Computed values

## caesium antimony bromide (Cs<sub>3</sub>Sb<sub>2</sub>Br<sub>9</sub>) (P-3m1, No. 164), temperature: 300, bands: hse06, carriers: holes, doping: 19
perturbation theory (r2SCAN) results
electronic permittivity, as AMSET was given it: 4.3

## Ga5AuTe8 (P-42m), temperature: 600, bands: hse06, carriers: holes, doping: 19
perturbation theory (r2SCAN) results
electronic permittivity, as AMSET was given it: 11.2

## Cu2ZnGeTe4 (Pc), temperature: 600, bands: hse06, carriers: holes, doping: 19
perturbation theory (r2SCAN) results
electronic permittivity, as AMSET was given it: 13.1

## Cu<sub>6</sub>Th<sub>3</sub>Ba<sub>3</sub>Sb<sub>8</sub> (R3, No. 146), temperature: 300, bands: hse06, carriers: holes, doping: 19
perturbation theory (r2SCAN) results
electronic permittivity, as AMSET was given it: 22.0